According to HSE06 hybrid DFT, Pt on Si's site in 4H-SiC (space group P63mc) (on the 2b site with 4 C neighbours at a mean 1.89 Å) (remark: spin-orbit coupling matters here, and is left out; less sure for a partly filled d or f shell; the host's gap may be too narrow) has a (+1/+2) double donor level above the valence band of 0.62 eV, a (+1/+2) double donor level below the conduction band of 2.52 eV, a (0/+1) donor level above the valence band of 1.15 eV, a (0/+1) donor level below the conduction band of 1.99 eV, a (−1/0) acceptor level above the valence band of 1.68 eV and a (−1/0) acceptor level below the conduction band of 1.46 eV.

At the r2SCAN meta-GGA level, an O vacancy defect adjacent to a Hf-for-Si substitution (Vac_O–Hf_Si) in quartz (SiO2) (space group P3221) (net spin 1 μB at charge +1 and 0 μB at charge 0) (remark: one charge is never the lowest (negative U); this method missed its lab check) shows a (0/+1) donor level above the valence band of 1.79 eV and a (0/+1) donor level below the conduction band of 4.82 eV.